formula; symmetry; case; theory; theoretical energy gap [eV]
YTi₂Rh₃(110) surface; #123; t_film = 8.7 Å; HSE06; 0.00